- Mn2BiTe (space group P-6m2): DFT (r2SCAN) Bi quadrupolar coupling magnitude 526 MHz, frequency of the uppermost Bi NQR line 87.7 MHz
- GaSF (space group Pnnm): r²SCAN+rVV10 S quadrupolar coupling magnitude 14.7 MHz, frequency of the uppermost S NQR line 7.40 MHz, F-site Vzz 12.2 ×10²¹ V/m², EFG asymmetry parameter η at the F site 0.05
- UCoH6 (space group R-3m): DFT (r2SCAN) H quadrupolar coupling magnitude 0.065 MHz, frequency of the uppermost H NQR line 0.057 MHz
- Cu2AsS3 (space group Cmc21): DFT (r2SCAN) As quadrupolar coupling magnitude 117 MHz, frequency of the uppermost As NQR line 59.0 MHz
- Zr2CoAl3 (space group P63/mmc): DFT (r2SCAN) Co quadrupolar coupling magnitude 30.2 MHz, frequency of the uppermost Co NQR line 6.47 MHz, Al-site Vzz -1.53 ×10²¹ V/m², EFG asymmetry parameter η at the Al site 0.39, Al quadrupolar coupling magnitude 5.43 MHz, frequency of the uppermost Al NQR line 1.58 MHz
- Ti2VGa (space group P4/mmm): DFT (r2SCAN) V quadrupolar coupling magnitude 4.09 MHz, frequency of the uppermost V NQR line 0.877 MHz, Ga-site Vzz -3.66 ×10²¹ V/m², EFG asymmetry parameter η at the Ga site 0.00, Ga quadrupolar coupling magnitude 15.1 MHz, frequency of the uppermost Ga NQR line 7.56 MHz
- PbCoHBP2O9 (space group P-1): r²SCAN+U B quadrupolar coupling magnitude 0.466 MHz, frequency of the uppermost B NQR line 0.250 MHz
- Hg3GaAsSCl4 (space group P63mc): r²SCAN+rVV10 As quadrupolar coupling magnitude 24.6 MHz, frequency of the uppermost As NQR line 12.3 MHz, S-site Vzz -4.24 ×10²¹ V/m², EFG asymmetry parameter η at the S site 0.00, S quadrupolar coupling magnitude 7.11 MHz, frequency of the uppermost S NQR line 3.55 MHz
- HfNbCu (space group P4/nmm): DFT (r2SCAN) Nb quadrupolar coupling magnitude 39.1 MHz, frequency of the uppermost Nb NQR line 6.52 MHz, Cu-site Vzz -0.37 ×10²¹ V/m², EFG asymmetry parameter η at the Cu site 0.00, Cu quadrupolar coupling magnitude 1.95 MHz, frequency of the uppermost Cu NQR line 0.975 MHz
- C6H11BrN2O (space group P-1): r²SCAN+rVV10 Br quadrupolar coupling magnitude 14.5 MHz, frequency of the uppermost Br NQR line 8.20 MHz
- Zr3Pd4Bi2Sb2 (space group I-42m): DFT (r2SCAN) Sb quadrupolar coupling magnitude 111 MHz, frequency of the uppermost Sb NQR line 33.2 MHz
- calcium squarate (space group I41/amd): DFT (r2SCAN) O quadrupolar coupling magnitude 7.09 MHz, frequency of the uppermost O NQR line 1.97 MHz
- HfTi2Ga (space group P4/mmm): DFT (r2SCAN) Ti quadrupolar coupling magnitude 22.8 MHz, frequency of the uppermost Ti NQR line 4.84 MHz, Ga-site Vzz 0.68 ×10²¹ V/m², EFG asymmetry parameter η at the Ga site 0.00, Ga quadrupolar coupling magnitude 2.83 MHz, frequency of the uppermost Ga NQR line 1.42 MHz
- MgTi2Pt4Zn (space group R-3m): DFT (r2SCAN) Ti quadrupolar coupling magnitude 1.80 MHz, frequency of the uppermost Ti NQR line 0.386 MHz, Zn-site Vzz -0.24 ×10²¹ V/m², EFG asymmetry parameter η at the Zn site 0.00, Zn quadrupolar coupling magnitude 0.706 MHz, frequency of the uppermost Zn NQR line 0.212 MHz
- BaCoGa6 (space group P4/mmm): DFT (r2SCAN) Co quadrupolar coupling magnitude 88.0 MHz, frequency of the uppermost Co NQR line 18.9 MHz
- Sc3IrAl3Si2 (space group P-62m): DFT (r2SCAN) Al quadrupolar coupling magnitude 8.88 MHz, frequency of the uppermost Al NQR line 2.49 MHz, Si-site Vzz -1.75 ×10²¹ V/m², EFG asymmetry parameter η at the Si site 0.00
- ZrSb4O12 (space group I4/mmm): DFT (r2SCAN) Sb quadrupolar coupling magnitude 156 MHz, frequency of the uppermost Sb NQR line 44.3 MHz
- ScMgAu2Al2 (space group P-3m1): DFT (r2SCAN) Mg quadrupolar coupling magnitude 4.41 MHz, frequency of the uppermost Mg NQR line 1.32 MHz, Al-site Vzz 4.68 ×10²¹ V/m², EFG asymmetry parameter η at the Al site 0.00, Al quadrupolar coupling magnitude 16.6 MHz, frequency of the uppermost Al NQR line 4.97 MHz
- VPdAu6 (space group P4/mmm): DFT (r2SCAN) Pd quadrupolar coupling magnitude 36.7 MHz, frequency of the uppermost Pd NQR line 11.0 MHz
- Cs3RbMg2Cl8 (space group P-3m1): r²SCAN+rVV10 Mg quadrupolar coupling magnitude 5.56 MHz, frequency of the uppermost Mg NQR line 1.67 MHz
- Ti9NbAl2 (space group P4/mmm): DFT (r2SCAN) Al quadrupolar coupling magnitude 1.17 MHz, frequency of the uppermost Al NQR line 0.351 MHz
- CaCrO3 (space group C2/c): r²SCAN+U Cr quadrupolar coupling magnitude 24.6 MHz, frequency of the uppermost Cr NQR line 12.5 MHz
- La2Rh4SbAs3 (space group P-4m2): DFT (r2SCAN) Sb quadrupolar coupling magnitude 228 MHz, frequency of the uppermost Sb NQR line 68.5 MHz
- Sr2Pd2Zn3 (space group C2/m): DFT (r2SCAN) Pd quadrupolar coupling magnitude 169 MHz, frequency of the uppermost Pd NQR line 47.1 MHz